DD-RSH-CAM gives a K_i center in 2H-WS2 (No. 194) a nearest-neighbour K–S distance, charge state +1 of 2.65 Å.